Calculated properties

Formula; Space group; System; Functional; Lowest zone-centre optic mode frequency (negative when imaginary) [1/cm]
t-Te; -; -; PBE; 81.45
SiGe; Pmm2; +3% biaxial strain in the (001) plane; GFN1-xTB (tight binding); 64.86